DFT results

r²SCAN run on orthorhombic GdRuC₂ (space group No. 63) finished: Gd 5d orbital occupancy per atom = 1.9, barycentre of the filled part of the Gd 5d band referenced to the Fermi energy = -3.27 eV, Gd 4f orbital occupancy per atom = 7.1, barycentre of the filled part of the Gd 4f band referenced to the Fermi energy = -4.83 eV, Ru 4d orbital occupancy per atom = 7.0, barycentre of the filled part of the Ru 4d band referenced to the Fermi energy = -2.73 eV
r²SCAN run on tetragonal Rb₂AgNbO₄ (space group No. 82) finished: Rb 4p orbital occupancy per atom = 5.9, occupied Rb 4p band center relative to the valence band maximum = -10.42 eV, Ag 4d orbital occupancy per atom = 9.9, occupied Ag 4d band center relative to the valence band maximum = -1.92 eV, Nb 4d orbital occupancy per atom = 2.8, occupied Nb 4d band center relative to the valence band maximum = -3.79 eV
r2SCAN+rVV10 run on C20H20Br2CuN4O4 (space group P-1) finished: C 2p orbital occupancy per atom = 2.7, occupied C 2p band center relative to the valence band maximum = -5.81 eV, O 2p orbital occupancy per atom = 4.7, occupied O 2p band center relative to the valence band maximum = -3.88 eV, Br 4p orbital occupancy per atom = 5.6, occupied Br 4p band center relative to the valence band maximum = -1.38 eV
r2SCAN+rVV10 run on orthorhombic Cs₂GaSb₂ (space group No. 62) finished: Cs 5p orbital occupancy per atom = 6.0, occupied Cs 5p band center relative to the valence band maximum = -9.27 eV, Ga 4s orbital occupancy per atom = 1.2, occupied Ga 4s band center relative to the valence band maximum = -6.28 eV, Ga 4p orbital occupancy per atom = 2.1, Sb 5s orbital occupancy per atom = 1.6